Simulation summary

Calculations on hexagonal PbAs2O6 (P6_3/mcm, no. 193) with HSE06 yield a complexity factor of the electrons in HSE06 of 1, an electron mass in HSE06, in the lightest direction of 0.37 mₑ, an electron mass in HSE06, in the heaviest direction of 0.40 mₑ, a least vertical distance from the electrons' band to the next, near its edge, in HSE06 of 1.18 eV, an assured complexity factor of the electrons in HSE06 of 1 and an assured density-of-states mass of the electrons in HSE06 of 0.37 mₑ.
With HSE06, we obtain for Mg3ZnO4 (P63/mmc) a complexity factor of the electrons in HSE06 of 1, an electron mass in HSE06, in the lightest direction of 0.34 mₑ, an electron mass in HSE06, in the heaviest direction of 0.36 mₑ, an assured complexity factor of the electrons in HSE06 of 1, an assured density-of-states mass of the electrons in HSE06 of 0.34 mₑ and a least vertical distance from the electrons' band to the next, near its edge, in HSE06, up to 5 eV of 3.71 eV.